Q: What does DFT (PBEsol) give for the P21/c monoclinic phase of ZrO<sub>2</sub> with Y dopants on 6.25% of cation sites and Nb co-dopants on 6.25% (zero stress, one Zr<sub>28</sub>Y<sub>2</sub>Nb<sub>2</sub>O<sub>64</sub> special quasirandom structure (SQS))?
A: The mean static permittivity (at fixed strain) is 21.5, the lowest principal static permittivity (at fixed strain) is 17.3, the middle principal static permittivity (at fixed strain) is 22.6 and the highest principal static permittivity (at fixed strain) is 24.5.

Task: estimate the BEEF-vdW on rescaled rev-vdW-DF2 geometries result for substitutional P on the Rh site 0.8 Å below the Si-terminated (011) surface of MnP-type RhSi (b < a < c setting, P relaxes off-site) (remark: the same calculation in rev-vdW-DF2 missed its lab check on pure metals; metastable, as the impurity lies lower away from the site; reference state: a whole plane shifted sideways, so it may depend on the slab's size).
Answer: segregation energy (from the like site 3.3 Å deep, negative if this site is favored) -1.08 eV

Task: estimate the scalar-relativistic r2SCAN result for an isolated Li⁰–Hf⁰ atom pair (energetically most favorable electronic state identified).
Answer: highest occupied orbital energy (1.5 Å apart) -3.61 eV, highest occupied orbital energy (1.6 Å apart) -3.49 eV, highest occupied orbital energy (1.8 Å apart) -3.16 eV, highest occupied orbital energy (2 Å apart) -3.00 eV, highest occupied orbital energy (2.2 Å apart) -2.87 eV and highest occupied orbital energy (2.4 Å apart) -2.76 eV

Task: estimate the ωB97M-V/SMD//B3LYP-D4 result for the second transition state in the aqueous cleavage of the Si-N bond of Si(NHSiH3)(NH2)2-NH2 (a cluster model of silicon nitride) by OH⁻ (3 further explicit waters, etchant at 1 mol/L, associative path; at this point: H transfer).
Answer: Si-N Wiberg bond order (bond to the leaving group) 0.52, intrinsic atomic orbital charge on the central Si 1.70 e and intrinsic atomic orbital charge on the leaving N -0.90 e

Task: estimate the PBEsol on r2SCAN+rVV10 geometries result for perovskite-type SrTiO<sub>3</sub> co-doped on the Sr sublattice with 1 Bi and 1 Li per 4 formula units (cell relaxed to zero stress, most favorable configuration found, in space group Pm, pseudocubic coordinate system with a ≤ b ≤ c) (remark: this method missed its lab check).
Answer: optical permittivity along a 6.16, optical permittivity along b 6.11 and optical permittivity along c 5.73

Task: estimate the transition-state theory on r2SCAN+rVV10 result for the reaction [C5H9O2]* + MoCl5 → Cl* + [C5H9O2]MoCl4* at a full inhibitor layer of pivalic acid (bound by tBuCOOH + OH* → C5H9O2* + H2O; 3.6 per nm²) on amorphous Al<sub>2</sub>O<sub>3</sub> surface with an OH density of 7.2 nm⁻² (1.11 nm² slab cell, gas phase at 10 Pa) (remark: not checked against measurements; from a constrained structure, not a true saddle; one patch of a glass that a learned potential made; the final products' energy is unknown; the slab has a lower form; with estimated vibrations).
Answer: log10 of the net rate per site in s⁻¹, ignoring competing reactions (250 °C) -32.2, log10 of the net rate per site in s⁻¹, ignoring competing reactions (400 °C) -25.6 and log10 of the net rate per site in s⁻¹, ignoring competing reactions (550 °C) -21.3

Q: What does r2SCAN meta-GGA give for layered hexagonal (held flat) Al0.75Sc0.25N with Si on 6.25% of the cation sites and compensating vacancies on 2.08% of the cation sites (stress-free, one quasi-random Al32Sc12Si3N48 cell) (remark: not checked against measurements)?
A: The lattice constant a is 3.384 Å and the lattice constant c is 4.263 Å.

Q: What does rev-vdW-DF2 give for B20 PdAl (remark: counts from a falsely ferromagnetic state of an element)?
A: The energy of formation is -0.9 eV per atom.
When PdAl (phase not stated) is measured, the formation enthalpy is -180 kJ/mol.